Simulation summary

MoO((CH3)3CN)* → MoO* + (CH3)3CN* on the Mo(321) surface by optB88-vdW//rev-vdW-DF2 (remark: this method puts whole depositions too far uphill) => reaction energy with each species adsorbed separately 0.00 eV
reaction cyclo[C(CC)CCHCHCH]* → cyclo[CCCHCHCH]* + C2* on Al/Ir-terminated IrAl(110) by optB88-vdW//rev-vdW-DF2 (remark: not checked against measurements) => reaction energy with each species adsorbed separately 0.22 eV
bond-breaking step that turns adsorbed AlH3Cl into adsorbed AlH2Cl plus hydrogen adatom on Al/Rh-terminated RhAl(110) by rev-vdW-DF2 (remark: this method puts whole depositions too far uphill) => reaction energy with each species adsorbed separately -0.47 eV
F-terminated α-Al2O3(0001) (15.3 F/nm²), ligand transfer F* + Zn(CH3)2 → CH3* + ZnF(CH3), which hands CH3 to a top Al atom (originally bonded to 3 O and 3 F), 1.37 nm² cell by rev-vdW-DF2//r2SCAN+rVV10 (remark: not checked against measurements; a surface atom is also pulled from its site; the product has a lower form) => ΔE_rxn (separated reactants → separated products) 2.74 eV, product desorption energy 1.60 eV
reaction AlCpI* → Al(Cp)* + I* on Al-terminated Al3Ta(110) by r2SCAN+rVV10//rev-vdW-DF2 (remark: this method puts whole depositions too far uphill) => reaction energy with each species adsorbed separately 0.28 eV
scission of chemisorbed TiCl into adsorbed Ti and Cl on C54-TiSi2(111) terminated by Si by optB88-vdW//rev-vdW-DF2 (remark: this method puts whole depositions too far uphill) => reaction energy with each species adsorbed separately 1.18 eV
the reaction SiH3OCH3* → CH3O* + SiH3* on Si-terminated NbSi2(10-12) by r2SCAN+rVV10//rev-vdW-DF2 (remark: not checked against measurements) => reaction energy with each species adsorbed separately -0.56 eV
the reaction Co(PF3)* → Co* + PF3* on Co/Si-terminated CoSi(100) by r2SCAN+rVV10//rev-vdW-DF2 (remark: this method puts whole depositions too far uphill; the energy of spin polarization is rev-vdW-DF2's; the slab's lower magnetic state isn't used) => reaction energy with each species adsorbed separately 0.13 eV
bare Cu(111) surface, reaction Hf(NEtMe)4 → Hf(NEtMe)3* + NEtMe* (Hf(NEtMe)4 = tetrakis(ethylmethylamido)hafnium), 1.48 nm² cell by RPBE//r2SCAN+rVV10 (remark: not checked against measurements) => reaction energy with the products still adsorbed and the surface annealed, referenced to the separated reactants 1.35 eV
Langmuir–Hinshelwood step RuCl4* + BH2* → RuCl3* + BH2Cl* on Ru(0001) by RPBE//rev-vdW-DF2 (remark: this method puts whole depositions too far uphill) => reaction energy with each species adsorbed separately 0.18 eV
reaction Ni(iPr-dad)2* → Ni(iPr-dad)* + iPr-dad* on Al/Ni-terminated NiAl(110), iPr-dad: 1,4-diisopropyl-1,4-diazabutadiene by rev-vdW-DF2 (remark: this method puts whole depositions too far uphill) => reaction energy with each species adsorbed separately -1.60 eV
a-SiO2 (4.1 OH/nm²), reaction O-H* + Hf(OtBu)4 → O-Hf(OtBu)3* + tBuOH (Hf(OtBu)4 = tetrakis(tert-butoxo)hafnium) at a full inhibitor layer of acetic acid (bound by AcOH + OH* → C2H3O2* + H2O; 3.4 per nm²), less one molecule per cell,, 1.45 nm² cell by ωB97M-V//r2SCAN+rVV10 (remark: not checked against measurements; one patch of a glass that a learned potential made; the slab has a lower form) => reaction energy with the products still adsorbed, referenced to the separated reactants -1.65 eV
CH2-bridged OSG (SiCOH) with CH2 at 25% of the bridging sites (modeled as Si32C16O48H32), reaction Si-O + H2O → Si-OH + H-O of one molecule with one Si-O bond, lowest found in a search over such bonds by r2SCAN+rVV10 (remark: this method missed its lab check on reaction energies; the glass is a bond-switching model) => ΔE_rxn (vs. free molecule + empty glass, negative = favourable) -0.44 eV
Sc(C2H5)Br2* + H* -> ScBr2* + C2H6* on Al/Sc-terminated Al3Sc (111) by rev-vdW-DF2 (remark: this method puts whole depositions too far uphill) => reaction energy with each species adsorbed separately 0.02 eV
H-covered 4H-SiC(000-1) with bilayer steps, apart from the reacting sites, reaction CH3* + H* → CH2* + H2(g) (elimination from an adsorbed fragment; the group's H leaves with the other site's H, and its C atom bonds to that site) at an atom of a step's edge and the lower terrace's nearest (Si-CH3 and C-H), 2.62 nm² cell by rev-vdW-DF2//r2SCAN+rVV10 (remark: not checked against measurements) => overall reaction energy, products separated 2.32 eV, energy of reaction to the adsorbed products (desorption not included) 2.27 eV, desorption energy of the gaseous product 0.05 eV
the reaction Mo(HCl)(NH2)Cl* → Mo(NH2)Cl* + HCl* on Mo/N-terminated β-Mo2N(001) by optB88-vdW//rev-vdW-DF2 (remark: this method puts whole depositions too far uphill; the program warned about an electronic state) => reaction energy with each species adsorbed separately 0.00 eV
otherwise H-covered Si(001)-2×1, reaction GeH3* → GeH* + H2(g) (elimination from an adsorbed fragment; the group's H leaves with one of its own H atoms) at the two atoms of one dimer (Ge-GeH3 and Ge-H), 2.36 nm² cell by ωB97M-V//r2SCAN+rVV10 (remark: not checked against measurements) => overall reaction energy, products separated 1.44 eV, energy of reaction to the adsorbed products (desorption not included) 1.34 eV, desorption energy of the gaseous product 0.10 eV
fluorinated m-HfO2(-111) with 18.3 F/nm², ligand transfer F* + AlCl(CH3)2 → CH3* + AlFCl(CH3), which hands CH3 to a top Hf atom (originally bonded to 5 F and 3 O), 1.31 nm² cell by ωB97M-V//r2SCAN+rVV10 (remark: not checked against measurements; other bonds change too; the starting site has a lower form; the surface is metastable, as it has a lower form) => ΔE_rxn (separated reactants → separated products) 0.38 eV, reaction energy from the separated reactants to the adsorbed products, before desorption -1.11 eV, product desorption energy 1.49 eV
clean TiN (100) facet, reaction Ru(tmm)(CO)3 → Ru(tmm)(CO)2* + CO* (Ru(tmm)(CO)3 = tricarbonyl(trimethylenemethane)ruthenium) at a full inhibitor layer of trichloro(propyl)silane (bound by Si(nPr)Cl3 → SiC3H7Cl2* + Cl*; 1.7 per nm²), 1.78 nm² cell by optB88-vdW//r2SCAN+rVV10 (remark: not checked against measurements) => reaction energy with the products still adsorbed, referenced to the separated reactants -0.62 eV
the reaction CH3CHCH* → CH3CCH* + H* on Ni/Si-terminated NiSi(111) by r2SCAN+rVV10//rev-vdW-DF2 (remark: not checked against measurements) => reaction energy with each species adsorbed separately 0.01 eV
the reaction iPr-amd* + O* → CH3CH(CH2)NC(CH3)NCH(CH3)CH3* + OH* on Co(0001), iPr-amd: N,N'-diisopropylacetamidinate by r2SCAN+rVV10//rev-vdW-DF2 (remark: not checked against measurements) => reaction energy with each species adsorbed separately -0.17 eV
elementary step CHCHCHCHCHO* + O* → CHCHCHCHCO* + OH* on Rh(111) by rev-vdW-DF2 (remark: not checked against measurements) => reaction energy with each species adsorbed separately -0.15 eV
the reaction AlF2* → AlF* + F* on W(110) by r2SCAN+rVV10//rev-vdW-DF2 (remark: this method puts whole depositions too far uphill) => reaction energy with each species adsorbed separately 0.22 eV
surface reaction cyclo[C(CH2CH3)(SiI2)CHCHCHCH]* → cyclo[C(CH2CH3)(SiI)CHCHCHCH]* + I* over the Si-terminated (111) plane of NiSi2 by rev-vdW-DF2 (remark: not checked against measurements) => reaction energy with each species adsorbed separately -0.57 eV